Calculated properties

formula  symmetry  case  functional  remark  result  experimental value
Cu6S5Se  P3m1  neutral point defect Vac_Cu (site 1 of 6), 36-atom simulation cell, with respect to the elemental phases  PET-MAD-S 1.6 (machine-learned potential)  -  formation energy E_f 1.04 eV  -
4H-cadmium diiodide  -  ultrathin sheet, 2L  r2SCAN+D4  -  electron affinity (EA) 3.83 eV  -
MgPb  -  (100) film, about 11 Å thick (on the ordered crystal's own axes), with Li for the outermost Mg  PBEsol  -  E_vac − EF 3.67 eV  -
AlIn2GaN4  Pm  -  PBE  -  Hill-averaged shear modulus GH 72.09 GPa; Hill-averaged Young's modulus 185.4 GPa; mixing enthalpy with respect to Pm In3GaN4 and Pm Al3GaN4 74.14 meV atom⁻¹; Hill-averaged Poisson ratio 0.286; empirical-model Hv 10.89 GPa; longitudinal sound speed in the polycrystalline material 6.415 km s⁻¹  -
N3NbTiZr  Imm2  -  PET-OMAD-S (machine-learned potential)  -  bulk elastic modulus 262 GPa  -
Hf2TiZrO8  P-42m  -  PBEsol  -  average high-frequency dielectric constant 5.649; long-wavelength index of refraction (isotropic average) 2.377; birefringence n∥ − n⊥ relative to the optic axis 0.000  -
Al5As2P2Sb  Imm2  neutral point defect Vac_P (site 2 of 2), 30 atoms/cell  PBE0  doubtful: a missing or small moment may come from starting with too little spin, or none  calculated widest DOS gap near the Fermi level EF 0.832 eV; calculated highest occupied to lowest unoccupied eigenvalue gap 0.000 eV; net magnetic moment of the simulation cell (spin only) 0.000 Bohr magnetons; highest spin moment of any atom 0.000 Bohr magnetons  -
Cl2NiO2Sn  Pmm2  ultrathin sheet, 1 layer thick  rev-vdW-DF2  -  energy of cleavage 0.33 J/m2  -
Al2GaN3  P-3m1  (11-20) slab, d_slab = 7.3 Å  PBEsol  -  VBM depth below vacuum 4.58 eV  -
Sc3CoC4  Immm  (010) surface, 4.3 Å film  PBEsol  -  average nearest-neighbour interatomic distance 1.769 Å; separation of the film's two opposite outermost atomic planes 3.333 Å; smallest interatomic separation 1.347 Å  -
CrB-type yttrium monosilicide  -  (100) slab, d_slab = 4.3 Å  PET-OMAD-S (machine-learned potential)  -  γ_surf 1.52 J/m2  -
CdHgBe2S4  P3m1  (11-20) surface, 9.3 Å film  PBE0@PBE  -  VBM depth below vacuum 6.62 eV  -
NiPdSi4  R-3m  neutral point defect Si_Pd, 24-atom simulation cell, with respect to the elemental phases  PBEsol  -  formation energy E_f 1.91 eV  -
TaNbW2S8  Pmm2  Bi substituting for W (site 2 of 2), 1 in 4  PBE+D3(BJ)  -  density of states N(E) averaged over approximately EF ± 0.4 eV 0.365 states/eV per atom  -
SSe3  P3_1  point defect As_S, on 1 of 9 sublattice sites  PBEsol  -  lattice parameter a 8.125 Å; c lattice constant 4.939 Å; mean dopant-site bond length (CN = 2) 2.476 Å; volumetric strain based on volume per atom -1.246 %  -
θ-aluminium oxide  -  point defect Zr_Al (4-fold site), on 1 of 12 sublattice sites  PBE  -  lattice parameter a 11.92 Å; unit-cell edge length b 2.948 Å; c lattice constant 5.870 Å; mean dopant-site bond length (CN = 4) 2.052 Å; volumetric strain based on volume per atom 3.281 %  -
AlAsGa2Sb2  Imm2  (100) slab, d_slab = 8.5 Å  PBE  -  calculated energy gap 0.51 eV  -
wurtzite magnesium monoxide  P6_3mc  (11-20) slab, d_slab = 5.0 Å  r²SCAN  -  calculated energy gap 3.38 eV  bulk MgO (cubic, Fm-3m): band gap = 7.5 eV
Ag2GaInTe4  I-4  -  PBEsol  -  average volume per atom 31.4 A^3/atom  -
rock-salt silver monochloride  -  -  PBEsol0  -  calculated energy gap 2.98 eV  band gap = 3.3 eV (rock-salt, indirect)
Al6As4PSb  Cm  -  RPBE  -  directionally averaged hole effective mass (harmonic mean) 0.268 mₑ  -
GeSiW  Amm2  neutral point defect W_Ge (next to 2 Ge, 3 Si and 5 W), 24-atom simulation cell, with respect to the elemental phases  PET-MAD-S 1.6 (machine-learned potential)  -  formation energy E_f 1.87 eV  -
Si4TaTi  Amm2  neutral point defect H_i, 30 atoms/cell  rev-vdW-DF2  -  density of states N(E) averaged over approximately EF ± 0.4 eV 0.426 states/eV per atom  -
AsGa2InP2  Imm2  -  PBEsol  -  bulk elastic modulus 73 GPa  -